Computed values

We ran HSE06+D3(BJ)//r²SCAN+rVV10 on 6-atom In nucleus on H-terminated Si(111) (1 H per top Si) (lowest-lying isomer found, unreacted with the support) (remark: the same calculation in r2SCAN+rVV10 missed its lab check; a larger cell may hold a lower, longer shape; rests on an intact structure that is metastable against reacting with the surface) and found that its energy to split into supported clusters of 4 and 2 atoms is 1.80 eV.

We ran PBEsol on HSE06 geometries on a Fe-for-Si substitution in 4H-silicon carbide (4H polytype, charge 0, spin 2, on the hexagonal site of Si, about Cs symmetry, nucleus: Si with 4 C at 1.88 to 1.90 Å, 3.07 Å from the atom with the most spin, mean of 2 alike) (remark: the isotropic part lacks core polarization) and found that its ²⁹Si isotropic hyperfine coupling constant is -7.71 MHz and its ²⁹Si anisotropic hyperfine parameter b (with A∥ = a + 2b) is -0.66 MHz.

We ran DFT (PBEsol) on polar orthorhombic HfO2 (space group Pca2_1) with 3.12% of the cations replaced by Ba and 6.25% by Nb (cell and ions relaxed to zero stress, single Hf29Nb2BaO64 SQS cell) (remark: not checked against measurements) and found that its bulk modulus (Voigt–Reuss–Hill average) is 204 GPa and its GH is 104 GPa.

We ran PBE0-D3(BJ) on gaseous Ge(NMe2)(OH)3 and found that its dipole moment is 0.94 D, its highest occupied molecular orbital eigenvalue, ε_HOMO is -6.65 eV, its computed frontier orbital energy gap is 6.06 eV, its zero point energy is 326.1 kJ/mol, its standard absolute molar entropy, 298 K is 426 J/(mol K) and its ω of the strongest IR band (harmonic) is 710 cm⁻¹.

We ran HSE06 hybrid DFT on a substitutional Ir dopant in germanium (Ge) (total magnetic moment 0 μB for q = +1 and 1 μB for q = 0) (remark: such values missed their lab check) and found that its photoluminescence linewidth at 0 K for recombination of a valence-band hole with the defect in charge state 0 is 0.08 eV.

We ran r²SCAN+rVV10 on tetragonal (P42/nmc) Hf0.5Zr0.5O2 with Ge on 6.25% of the cation sites (clamped to the polar phase's (111) plane at -2% biaxial strain, in its own lowest orientation, one quasi-random Hf15Zr15Ge2O64 cell) (remark: not checked against measurements; the tetragonal cell is distorted, and is tetragonal only on average) and found that its direction-averaged optical permittivity is 4.83.

When single Fe atom on free-standing monolayer 1H-WSe2 with a V_WSe3 vacancy complex (one W and three neighbouring Se, cut from the upper face) is calculated with RPBE on r²SCAN+rVV10 geometries (remark: the same calculation in r2SCAN+rVV10 missed its lab check), the Eb at the lowest-energy site, relative to the free atom (positive = bound) is 4.61 eV and the energy of the lowest-energy site referenced to the adatom on the pristine sheet is -3.78 eV.

We ran optB88-vdW//r²SCAN+rVV10 on the reaction Ti(NMe2)4 → Ti(NMe2)3* + NMe2* (Ti(NMe2)4 = tetrakis(dimethylamido)titanium) at a full inhibitor layer of acetic acid (bound by AcOH → C2H3O2* + ½ H2; 7.6 per nm²), less one molecule per cell, on Ru(0001) (clean surface) (A = 1.57 nm² per cell) (remark: not checked against measurements; a surface atom is drawn up, over an unknown barrier; from a constrained structure, not a true saddle) and found that its transition-state level, with the zero of energy at the separated reactants is 5.28 eV, its barrier height measured from the adsorbed state is 6.04 eV and its transition-state energy difference between the inhibited and uninhibited surfaces (inhibited − uninhibited, each at its best site) is 7.56 eV.

When an ordered monolayer of the phosphonic acid C6H7O3P (R-PO(OH)2 → RPO3* + H2, R = phenyl) on adsorbate-free Cu(111) surface (coverage 5.21 molecules nm⁻², 2 per surface cell) is calculated with rev-vdW-DF2 (remark: this kind of calculation missed its lab check; such changes were mostly too negative; includes a rearrangement of the surface; without spin, though the layer may be magnetic), the ΔΦ is -0.90 eV.

When the band of the umbrella of CH3 bonded to Si (3 modes per cell) at the reacting site after the step N-H* + SiMe3(NMe2) → N-SiMe3* + HNMe2 on AlN(10-10), with one NH2 on each top Al and one H on each top N (0.9 nm² cell) is calculated with r²SCAN+rVV10 (remark: not checked against measurements; the product may have lower forms), the infrared intensity per cell for polarization perpendicular to the surface is 18 km/mol.

We ran LAK on r²SCAN geometries on a Zn atom (neighbours O at 1.90, 2.06, 2.09 and 2.10 Å; H at 1.72 Å; nearest metal Zn at 2.86 Å; 1.72 Å from the defect) at interstitial H (charge 0; as H on metal; nearest metals Zn at 1.7 Å, Zn at 2.0 Å, Zn at 2.0 Å, Zn at 2.7 Å and Zn at 3.1 Å) in amorphous In-Zn oxide (In:Zn = 1:3) (remark: a learned potential made the glass; the structure isn't a minimum in HSE06; the isotropic part lacks core polarization; this form is never the stable one in HSE06) and found that its ⁶⁷Zn isotropic hf coupling is 32.1 MHz, its smallest-magnitude ⁶⁷Zn A-tensor principal component is 17.9 MHz, its intermediate-magnitude principal value of the ⁶⁷Zn hyperfine tensor is 29.3 MHz and its ⁶⁷Zn hyperfine principal value (largest in magnitude) is 49.0 MHz.

When an N atom (in C6H17HfN2; bonded to 2 C and Hf; one of 2 alike) of the adsorbed product of the step O-Hf(NEtMe)3* + H2 → O-HfH(NEtMe)2* + HNEtMe (earlier: Hf(NEtMe)4 binds at O-H and loses NEtMe as HNEtMe) on hydroxylated α-cristobalite SiO2(101) (single silanols, 4.9 OH/nm²) (surface coverage 0.61 nm⁻²) is calculated with r²SCAN ΔSCF on r²SCAN+rVV10 geometries (remark: not checked against measurements; the product may have lower forms), the N 1s BE shift with respect to N attached to 2 C and one Hf in gas-phase tetrakis(ethylmethylamino)hafnium is 0.05 eV, the initial-state component of the N 1s XPS chemical shift relative to nitrogen bonded to 2 C and Hf in gaseous tetrakis(ethylmethylamido)hafnium is 0.54 eV and the N 1s core-level shift (final-state part only) vs. N bonded to 2 C and Hf in gas-phase tetrakis(ethylmethylamino)hafnium is -0.49 eV.

We ran RPBE//rev-vdW-DF2 on CH3NC* on the Mo/N-terminated β-Mo2N(001) surface (remark: the same calculation in rev-vdW-DF2 missed its lab check) and found that its formation energy (gas-phase references: CH4, NH3, H2) is 2.63 eV.

When the initial uptake of bis(cyclopentadienyl)ruthenium after the inhibitor bis(dimethylamino)dimethylsilane (100 Pa; a layer with a one-molecule gap in each cell wherever it stays) on Ru(0001) (clean) vs. a-SiO2 (4.1 OH nm⁻²) (precursor pressure at the surface 10 Pa) is calculated with transition-state theory on optB88-vdW//r²SCAN+rVV10 (no better than guessing on published processes) (remark: r2SCAN+rVV10 missed its lab check on sticking probabilities; first steps on ideal surfaces, not a film's selectivity; one patch of a glass that a learned potential made; the slab has a lower form; this approach missed its lab check on selectivity; uptake on Ru(0001) is rough; uptake on SiO2 may be too high), the log10 of the Ru(0001)/SiO2 uptake rate ratio at 150 °C is 20.7, the log10 of the Ru(0001)/SiO2 uptake rate ratio at 250 °C is 17.6 and the log10 of the Ru(0001)/SiO2 uptake rate ratio at 350 °C is 15.4.

When the ISF lying in the (111) plane of indium antimonide (InSb) (space group F-43m) is calculated with PBEsol on r²SCAN geometries, the fault energy per unit area is 34.6 mJ/m².

When the reaction Mo(MeCp)(CO)2(NO) → Mo(MeCp)(CO)(NO)* + CO (Mo(MeCp)(CO)2(NO) = dicarbonyl(methylcyclopentadienyl)(nitrosyl)molybdenum) on β-Si3N4(0001) with surface group densities of 6.0 nm⁻² (OH) and 6.0 nm⁻² (NH) (A = 1.50 nm² per cell) is calculated with optB88-vdW//r²SCAN+rVV10 (remark: r2SCAN+rVV10 missed its lab check on barriers; a lower path may exist; the slab has a lower form), the barrier height measured from the adsorbed state is 1.56 eV and the transition-state level, with the zero of energy at the separated reactants is 0.66 eV.

We ran B2GP-PLYP-D3(BJ)//ωB97X-D3(BJ) on the gas-phase ion-pair formation e⁻ + Ni(CO)2(NCMe) → Ni(CO)2⁻ + MeCN⁺ + e⁻ (NCMe: acetonitrile) (remark: not checked against measurements; the double hybrid and the other functionals disagree; spin-contaminated) and found that its minimum energy thermochemically required for the reaction at 0 K is 14.71 eV.

We ran LC-ωPBE-D3(BJ)/SMD//B3LYP-D4 with no outer waters and a literature proton hydration energy on the aqueous equilibrium [Ga(C2H3O2)(H2O)5]²⁺ ⇌ [Ga(C2H3O2)(OH)(H2O)4]⁺ + H⁺ (ligand, in any protonation state: acetate) (remark: the same calculation in ωB97M-V/SMD missed its lab check; the method's mean absolute error on like measurements is 4.1 log units) and found that its acid dissociation constant (pKa) at 25 °C is 1.0.

We ran ωB97M-V/SMD//B3LYP-D4 on the intermediate in the aqueous oxidation of the Si-H bond of Si(OSiH3)(SiH3)2-H (a cluster model of silicon's native oxide) by HO2⁻ (3 further explicit waters, etchant at 1 mol/L, multistep oxidation; at this point: adduct) and found that its Si-H WBO (bond to leaving group) is 0.88, its intrinsic atomic orbital (IAO) charge on the Si center is 0.71 e and its q_IAO(leaving H) is -0.17 e.

We ran transition-state theory on PBEsol with r²SCAN+rVV10's prefactor on a lone Au adatom on Au(111) strained biaxially by −3% (remark: not checked against measurements; only a scale, as the barrier is under 3 kT) and found that its surface-diffusion hop rate per path, lowest-barrier direction, 100 °C is 8.4e+10 s⁻¹, its surface-diffusion hop rate per path, lowest-barrier direction, 250 °C is 1.8e+11 s⁻¹ and its surface-diffusion hop rate per path, lowest-barrier direction, 400 °C is 2.8e+11 s⁻¹.

When Ti(HF)NF2 adsorbed on the N/Ti-terminated TiN(100) surface is calculated with RPBE//rev-vdW-DF2 (remark: the same calculation in rev-vdW-DF2 missed its lab check; a bond is so stretched that an adsorbate may be little more than its pieces; some starts fell apart, so it may be short-lived), the ΔEf [Ti(s), HF(g), NH3(g), H2(g) reference] is -3.70 eV.

When Y in place of Hf paired with a vacancy of O at the 180° domain wall on (100) in polar orthorhombic (Pca21) HfO2 (with the tetragonal pattern reversed and the polar layers in register, charge +1, defect at (0, 0, 0) and (0.25, -0.25, 0.25) of the non-polar parent's cell, 3-fold O site, one defect per 51 Å² of wall) is calculated with r²SCAN on r²SCAN+rVV10 geometries (remark: not checked against measurements; the defect changes its form as the wall passes; uncorrected for its images' field, which can attract the wall), the abs(E_domain 1 − E_domain 2) of the defect is 0.015 eV.

We ran HSE06 on r²SCAN geometries on an O atom (neighbours Zn at 2.02 Å (which has 5 O), In at 2.22 Å (6 O), In at 2.24 Å (6 O), In at 2.32 Å (6 O); 2.56 Å from the defect) at interstitial H (charge -1; as H on metal; nearest metals Ga at 1.6 Å, In at 2.5 Å, In at 2.8 Å, In at 3.1 Å and Ga at 3.2 Å) in a-InGaZnO4 (remark: such values missed their lab check; a learned potential made the glass; usually not the lowest form at this charge) and found that its ¹⁷O quadrupolar coupling constant C_Q is -1.72 MHz and its quadrupolar asymmetry is 0.77.

When the reaction SiHMe3 → SiMe3* + H* (dissociative adsorption) on clean (110) surface of W (A = 1.13 nm² per surface cell) is calculated with r²SCAN+rVV10 (remark: not checked against measurements), the E(product) − E(separated reactants) is -2.35 eV.

When O interstitial in amorphous In-Ga-Zn-O (In:Ga:Zn = 1:1:2) (at a site where it rests at charge 0 as a peroxide ion, with O bonded to Ga at 2.13 Å, Zn at 2.16 Å, In at 2.22 Å, and O bonded to Ga at 1.91 Å, Zn at 2.10 Å, Zn at 2.11 Å) is calculated with HSE06 hybrid DFT (remark: a learned potential made the glass; not checked against measurements, and a related check on crystals missed; a single hole may be bound too weakly; one site in one model; includes a lasting rearrangement of the glass), the effective electron–electron correlation energy U is -0.58 eV.

When a surface Mo atom (bonded to 10 Mo, and to 2 C and Co of the adsorbate; 0.1 Å below the adsorbate-free surface's top heavy atom) beside intact adsorbed CoCp(CO)2 on bare Mo(110) (coverage 0.89 per nm²) is calculated with r²SCAN ΔSCF on r²SCAN+rVV10 geometries (remark: its lab check passed, but had no case like this), the Mo 3d5/2 binding energy (referenced to the Fermi level, calibrated to one measured line) is 227.48 eV, the EB(Mo 3d5/2) − EB(substrate Mo 3d5/2) is -0.41 eV, the initial-state contribution to the substrate-referenced molybdenum 3d5/2 binding-energy shift is -0.42 eV and the final-state relaxation term in BE(Mo 3d5/2) − BE(substrate Mo 3d5/2) is 0.01 eV.

When a Fe-for-Si substitution in sinoite (disilicon dinitride oxide) (charge 0, spin 2, about C1 symmetry, nucleus: O with 1 Si at 1.62 Å and 1 Fe at 1.77 Å, 1.77 Å from the atom with the most spin) is calculated with HSE06 hybrid DFT, the site-projected net spin of p character (PAW sphere) is 0.101 electrons.

When a Si-for-N substitution in gallium nitride (GaN) (direction-averaged, defect charge -1, carrier-phonon scattering not included) is calculated with HSE06 (partly with r²SCAN force constants) + T-matrix and Boltzmann transport (remark: the same calculation in r2SCAN missed its lab check on dopants that give free carriers; the defect's scattering is probably a little low; the change in the bonds probably reaches beyond the atoms calculated), the lattice contribution to the thermal conductivity at 300 K with 1 × 10¹⁷ defects per cm³ is 238 W/m-K, the lattice thermal conductivity at 300 K for a defect concentration of 1 × 10¹⁸ cm⁻³ is 235 W/m-K, the κL at 300 K with 1 × 10¹⁹ defects/cm³ is 211 W/m-K, the 300 K lattice thermal conductivity at a defect density of 1E20 cm-3 is 129 W/m-K and the 300 K lattice thermal conductivity at a defect density of 1E21 cm-3 is 51.4 W/m-K.

We ran HSE06-D3(BJ)//r²SCAN+rVV10 on the reaction Sn (second layer) + Si (top layer) → Sn (top layer) + Si (second layer) (direct exchange between the top two layers; the two bonded atoms swap places directly, with no adatom or vacancy to help) on Cl/Si(001)-(2×1) with ε∥ = +3.0% (A = 2.51 nm² per surface cell) (remark: not checked against measurements) and found that its reaction barrier is 3.49 eV and its energy barrier of the reverse step is 3.36 eV.

When gaseous ZrHF3 (name: trifluorohydridozirconium) is calculated with ωB97M-V//ωB97X-D3(BJ) (remark: not checked against measurements), the VIE is 11.83 eV, the first adiabatic ionization energy is 10.80 eV, the adiabatic electron affinity Eea is 0.54 eV and the anion VDE is 1.46 eV.

When gaseous [ZnBr2]2 (name: zinc dibromide dimer) is calculated with ωB97M-V without VV10//ωB97X-D3(BJ), the dipole moment is 0.02 D.

We ran r²SCAN+rVV10 on the reaction Ge2H6(g) → GeH3* + GeH3* (dissociative adsorption; GeH3 goes to the Si atom and GeH3 to the As atom) at the two atoms of one dimer (bare Si and bare As) on Si(001)-(2×1) with all other surface sites capped by H (A = 2.36 nm² per surface cell) (remark: this method missed its lab check on barriers) and found that its ΔE‡ (from the adsorbed state) is 0.60 eV, its ΔE‡ measured from the infinitely separated reactants is 0.19 eV, its energy barrier of the reverse step is 0.72 eV and its overall activation energy, largest rise from any state to a later one is 0.60 eV.